First-principles data

Compound	Space group	Case	Theory	Remark	Result	experiment
MoVS4	-	Cl at the S position (next to 2 Mo and 1 V) in a sheet, 1-in-24 replacement	r²SCAN	-	lattice constant a 3.186 Å; lattice constant b 5.534 Å; height between the outermost atoms 3.138 Å; mean distance from the doped site to its 3 nearest neighbours 2.471 Å; change in area per atom -0.056 %	-
tetragonal YB2C2(101) surface	I4/mcm	thickness t = 8.5 Å	WC	-	density of states within about 0.2 eV of the Fermi level 0.180 states/eV per atom	-
trigonal MgLaIr2Ge2(10-10) surface	P-3m1	thickness t = 11.2 Å	HSE06	doubtful: it includes the strain energy of another functional's geometry	surface energy 1.6 J/m²	-
ScInZnSe3	P21/m	-	PET-OMat-S (machine-learned potential)	-	energy of formation -1.0 eV per atom	-
Zr4N	-	film with its surfaces parallel to the (110) planes, about 11 Å thick, with titanium in place of the outermost zirconium	r²SCAN	-	net moment 0.4 μB per atom	-
hexagonal CaYPt4Sn2	P-6m2	-	PET-MAD-S 1.6 (machine-learned potential)	without LO-TO splitting	top optical phonon 222 cm⁻¹	-
MgScAu4Zn2	R-3m	neutral Au-on-Zn antisite, 32-atom cell	OFR2	-	density of states within about 0.4 eV of the Fermi level 0.336 states/eV per atom	-
Rb2HfCl6	-	film with its surfaces parallel to the (10-11) planes, thickness ≈ 12 Å, indexed as {111} in the underlying cubic cell, K substituted for the outermost Rb	HSE06	doubtful: the cells may differ in a second way, such as a distortion that only some of them made, so their differences needn't come from the stated change	ionization potential 8.2 eV	-
Y2CF2	-	film with its surfaces parallel to the (11-20) planes, thickness ≈ 7 Å, indices referred to the ordered cell, Lu substituted for the outermost Y	optB88-vdW	-	electron affinity 2.3 eV	-
tetragonal Mg4YPt2	P42/mnm	Ag at the Mg position, 1-in-32 replacement	r²SCAN	-	density of states within about 0.4 eV of the Fermi level 0.484 states/eV per atom	-
delafossite PtCoO2	-	Ga at the Pt position, 1-in-7 replacement	r2SCAN+SOC	doubtful	density of states within about 0.4 eV of the Fermi level 0.192 states/eV per atom	-
Ti5Si	Cmmm	(100) surface, 7.8 Å film	r²SCAN	-	density of states within about 0.2 eV of the Fermi level 1.192 states/eV per atom	-
tetragonal In2GeTe(110) surface	I-42d	thickness t = 4.5 Å	HISS	-	calculated smallest direct gap 2.014 eV	-
monoclinic ordered Zr0.5Ti0.5Se2	C2/m	neutral Ti on the Zr site, pure-element reservoirs, 36-atom supercell	LDA	doubtful: it includes the strain energy of another functional's geometry	defect formation energy 0.8 eV	-
hexagonal Ti4N2PSb	P-6m2	C at the P position, 1-in-4 replacement	PBEsol	-	substitution energy 2.5 eV	-
hexagonal Zr5Ge3	P63/mcm	Sn at the Zr position (8-fold site), 1-in-20 replacement	HSE06	-	substitution energy 2.4 eV	-
rhombohedral InGaCrAlO6	R3	-	PBEsol	-	energy of formation -2.1 eV per atom	-
orthorhombic RhPt2Zn	Cmmm	neutral Zn-site vacancy, periodic cell with 32 atoms	HSE06	-	density of states within about 0.4 eV of the Fermi level 0.589 states/eV per atom	-
SrPb2O2Cl2	C2/m	neutral Sr vacancy, 28-atom cell	PBEsol	-	net spin moment of the cell 2 μB; largest spin moment on one atom 0.244 μB	-
monoclinic CaSc2Zn9	C2/m	-	r²SCAN	-	density of states within about 0.4 eV of the Fermi level 0.516 states/eV per atom	-
tetragonal AgBi2SbTe4	I4/mmm	-	BLYP	doubtful: it includes the strain energy of another functional's geometry	energy of formation 0.0 eV per atom	-
orthorhombic Rh3Co7(110) surface	Amm2	thickness t = 5.8 Å	PBEsol	-	calculated band gap 0.0 eV	-
cubic SrLaCoH6(110) surface	F-43m	thickness t = 10.3 Å	PBEsol+SOC	-	work function 2.9 eV	-
trigonal ordered Cd0.875Hg0.125Se	P3m1	neutral Cd-site vacancy (site 3 of 7), periodic cell with 48 atoms	LDA	-	calculated gap between filled and empty levels 0.000 eV	-
tetragonal Sc4RhPd3(110) surface	P4/mmm	thickness t = 9.1 Å	HSE06	-	work function 3.7 eV	-
cubic TiTaMoRh	F-43m	Cr at the Mo position, 1-in-8 replacement	PET-OMat-S (machine-learned potential)	-	substitution energy 0.5 eV	-
CoBr2	P-3m1	sheet, 1 layer	r2SCAN+rVV10	-	largest spin moment on one atom 2.607 μB	-
LaAlO3	Imma	-	PBEsol	-	density 6.580 g/cm³; mean distance to the nearest neighbour 2.010 Å; lattice constant a 5.340 Å; lattice constant b 7.540 Å; lattice constant c 5.363 Å; mean distance from Al to its 6 nearest neighbours 1.900 Å	LaAlO3 (rhombohedral perovskite, R-3c): density 6.51 g/cm³
rhombohedral PtCu3Al3	R3m	-	r²SCAN	-	lattice constant a 2.786 Å; lattice constant c 43.06 Å	-
tetragonal ordered Ga0.8Al0.2Sb(100) surface	I-4	thickness t = 4.8 Å	HSE06	-	calculated band gap 0.4 eV	Ga0.8Al0.2Sb (alloy, F-43m): band gap 0.94 eV (300 K, cast ingot, p-type 8.6e17 to 2.8e18 cm-3, optical)
montroydite (HgO)	-	Bi at the Hg position, doped with 25% bismuth	r2SCAN+D3(BJ)	-	calculated gap between filled and empty levels 0.000 eV	-
tetragonal Lu2Au2In(100) surface	P4/mbm	thickness t = 11.6 Å	rMS-RPBEl	-	work function 3.5 eV	-